optB86b-vdW on r²SCAN geometries gives Cr diffusing by the vacancy mechanism in copper dialuminide (space group I4/mcm) (occupying the Al lattice site, associated with a missing Al atom) (remark: not checked against measurements; an upper bound; activation energies built on it missed their lab check) a migration barrier (within the (110) plane) of 0.94 eV, a upper bound on the migration barrier (in all three dimensions) of 1.59 eV and a top of the highest hop in which the guest moves (above the lowest guest-vacancy pair) of 0.90 eV.
RPBE predicts that a single Ru vacancy on Si-terminated RuSi(210) (CsCl type) (ideal surface with the energetically preferred termination) (remark: the same calculation in r2SCAN missed its lab check on pure metals' adatoms; this ideal face wouldn't be stable in equilibrium) has a migration barrier (along [001]) of 0.89 eV.
DFT-r2SCAN predicts that H migration by the interstitial mechanism in W (space group Im-3m) (path: the lowest for long-range travel) has a migration barrier of 0.22 eV.
RPBE predicts that diffusion of the interstitial N along the Σ3 (111)[1-10] symmetric tilt grain boundary in CsCl-type RuAl (remark: not checked against measurements) has a migration barrier (along [1-10]) of 0.86 eV, a migration barrier (along [11-2]) of 0.86 eV, a migration barrier in the easiest direction minus the bulk's of -0.78 eV and a migration barrier in the easiest direction minus the bulk's, plus the segregation energy of -0.61 eV.
DFT-HSE06 gives As interstitial migration in quartz (silica) (space group P3$_{2}$21) (path: the lowest for long-range travel along one line, charge -1) (remark: not checked against measurements) a migration barrier of 0.81 eV.
RPBE predicts that diffusion of the Al self-interstitial along the Σ5 (310)[001] symmetric tilt grain boundary in CsCl-type RhAl (remark: not checked against measurements; may depend on the cell's width) has a migration barrier (along [1-30]) of 2.92 eV, a migration barrier in the easiest direction minus the bulk's of 0.97 eV and a migration barrier in the easiest direction minus the bulk's, plus the segregation energy of -5.81 eV.
DFT-r2SCAN predicts that vacancy-assisted diffusion of substitutional Mo on Nb sites in bcc niobium (path: the lowest for long-range travel) (remark: an unconfirmed saddle) has a migration barrier of 1.18 eV.
DFT-PBEsol gives diffusion of the Si vacancy along the (114)[1-10] symmetric tilt grain boundary in C11b WSi2 (remark: not checked against measurements) a migration barrier (along [1-10]) of 0.41 eV, a migration barrier (along [22-1]) of 2.29 eV, a migration barrier in the easiest direction minus the bulk's of -0.26 eV and a migration barrier in the easiest direction minus the bulk's, plus the segregation energy of -2.37 eV.